Simulation summary

- antipolar Pbca HfO<sub>2</sub> co-doped with 12.5% Y and 6.25% Ge on the cation sublattice and charge-compensated by 3.12% vacancies on the O sublattice, fully relaxed, single Hf<sub>26</sub>Y<sub>4</sub>Ge<sub>2</sub>O<sub>62</sub> SQS: r2SCAN+rVV10 effective coordination number of O 3.2, average bond length of O 2.106 angstrom
- zinc-blende Si<sub>0.5</sub>Ge<sub>0.5</sub> (#216), Pd at the Si position (Pd<sub>Si</sub>), ordered compound, not a random alloy, M<sub>tot</sub>(q = -1) = 1 μB, M<sub>tot</sub>(q = -2) = 0 μB: DD-r2SCAN (remark: the spin is unsure; such values missed their lab check) E(q = -1, R<sub>eq</sub> of q = -2) − E(q = -1, R<sub>eq</sub> of q = -1) 0.15 eV, HR factor, q = -1, starting at the q = -2 geometry 13, ħΩ (charge -1, -1/-2 configuration coordinate) 12 meV, E(q = -2, R<sub>eq</sub> of q = -1) − E(q = -2, R<sub>eq</sub> of q = -2) 0.10 eV, HR factor, q = -2, starting at the q = -1 geometry 12, ħΩ (charge -2, -1/-2 configuration coordinate) 9 meV
- gaseous Mn(CO)4⁺, cation of: tetracarbonylmanganese: ωB97M-V//ωB97X-D3(BJ) (remark: a ground state's spin is unsure) ground-state 2S + 1 value 5
- non-crystalline SiO<sub>2</sub> with 4.1 surface OH groups per square nanometer, tetrakis(ethylmethylamido)hafnium adsorbed, A = 1.45 nm² per cell: ωB97M-V//r2SCAN+rVV10 (remark: not checked against measurements; one patch of a glass that a learned potential made; the slab has a lower form) adsorption energy of the intact molecule, negative when bound -1.38 eV
- gas-phase dissociative ionization e⁻ + ZnMeBr → ZnMe⁺ + Br + 2 e⁻: B2GP-PLYP-D3(BJ)//ωB97X-D3(BJ) (remark: not checked against measurements) thermochemical onset at 0 K 11.32 eV
- peroxide defect formed by hole self-trapping (charge state +2) in amorphous In-Ga-Zn-O (In:Ga:Zn = 5:1:3), on atoms within a few Å of an O site at the top of the valence band, originally bonded to Zn at 1.98 Å, Ga at 1.99 Å, Zn at 2.16 Å, In at 2.16 Å: r²SCAN (remark: a learned potential made the glass; not checked against measurements, and a related check on crystals missed; a single hole may be bound too weakly; one site in one model; the holes would rather be in the valence band) effective correlation energy U 0.08 eV
- the reaction BBB* → B2* + B* on Co/Si-terminated CoSi(100): RPBE//rev-vdW-DF2 (remark: not checked against measurements; the surface itself rearranges; an adsorbed atom has sunk below the surface) ΔE<sub>r</sub> (each adsorbed species calculated separately) 0.37 eV
- entrance complex for the In(CH<sub>2</sub>)(CH<sub>3</sub>)<sub>2</sub> + HCl abstraction channel of the gas-phase Cl + In(CH<sub>3</sub>)<sub>3</sub> reaction, 2S+1 = 2: ωB97X-D3(BJ) distance between the C and H atoms whose bond is broken in the reaction 1.09 angstrom, MBO of the C–H bond that breaks in the reaction 0.96, Cl-H bond distance (bond that forms during the reaction) 3.37 angstrom, Mayer bond order of the new Cl–H bond made by the reaction 0.00
- CH3CHCHC adsorbed on Rh(111): rev-vdW-DF2 net Bader charge of the adsorbate -0.33 e, adsorption-induced work function shift Δφ for a surface area of 1.01 nm² per adsorbate -0.54 eV, wavenumber of the stiffest harmonic adsorbate mode 3009 cm⁻¹
- TiN(111), with a full layer of O in the places of the next N, and H on one O in three, reaction O-H* + MoO2Cl2 → O-MoO2Cl* + HCl (first ligand exchange), A = 0.93 nm² per surface cell: r2SCAN+rVV10 (remark: this method missed its lab check on barriers; the path was followed in a higher electronic state) E<sub>a</sub> from the adsorbed state 0.90 eV, E<sub>TS</sub> relative to separated reactants -0.33 eV, activation energy of the reverse reaction starting from an intermediate 0.47 eV, max(E<sub>j</sub> − E<sub>i</sub>) over all states i and later states j of the reaction path, including the desorbed state 0.97 eV
- wurtzite AlN co-doped with Li (4.17% of cation sites) and P (4.17% of cation sites), fully relaxed, single Al<sub>44</sub>Li<sub>2</sub>P<sub>2</sub>N<sub>48</sub> SQS: HSE (remark: the same calculation in r2SCAN+rVV10 missed its lab check) ε<sub>∞</sub> perpendicular to c 4.15, ε∞ (E ∥ c) 4.32
- C in place of one Si atom 1.9 Å below the Co/Si-terminated CoSi2(110) surface: rev-vdW-DF2 z(C) − z(top atoms of clean surface) -2.43 angstrom, shift of C from its lattice site 0.67 angstrom, distance between C and the closest Co atom 1.85 angstrom, Bader charge on C -0.77 e, largest shift in a host atom's position 1.10 angstrom